Q: What does DFT (r2SCAN) give for Sn substituting for Si at the (131) twin boundary in C54 TiSi2 (substituting for Si 1.4 Å from the boundary plane, one solute atom per 0.73 nm², with a the shortest axis and c the longest) (remark: not checked against measurements)?
A: The E<sub>seg</sub> vs. substitutional solute in bulk TiSi<sub>2</sub> (E<sub>seg</sub> < 0: segregation favored) is 0.02 eV.